First-principles data

Within PBEsol, Zr2HfTiO8 in Immm is found to have a mean atomic volume of 12.0 Å³/atom.
Ga4Al4N4As3P in R3m was studied in PBE, where its mean atomic volume equals 16.8 Å³/atom.
Within MACE-MPA-0 (machine-learned potential), CaGa3Si in I4mm, No. 107 is found to have an ω_max(Γ) of the simulation cell of 307.6 cm⁻¹.
A neutral vacancy on the selenium sublattice (site 1 of 3) in WMoSe3Te in P3m1, No. 156 (24-atom cell) was studied in HSEsol, where its theoretical largest eigenvalue gap in the neighborhood of the Fermi level equals 0.784 eV and its theoretical occupied-unoccupied gap equals 0.784 eV.